Crystal & Space group & Functional & Atomic volume [Å3/atom] \\
\hline
Ba1 S6 Sn2 Sr1 & P6̄m2, no. 187 & PBEsol & 24.8 \\